DFT results

DFT-PBE run on monoclinic Y2O3 (space group #12), P(O) (site 5 of 5), 1 in every 18 substituted finished: lattice constant a = 13.91 Å, length of lattice vector b = 3.590 Å, lattice constant c = 8.820 Å, ⟨d⟩ from the doped site to its 6 NNs = 2.732 Å, ΔV_atom/V_atom = 3.226 %
DFT-PBEsol run on Pb2TiRuO6 (space group #87), F(O) (site 1 of 2), 16.7% F substitution finished: lattice constant a = 5.689 Å, lattice constant c = 7.870 Å, ⟨d⟩ from the doped site to its 2 NNs = 2.217 Å, ΔV_atom/V_atom = 5.423 %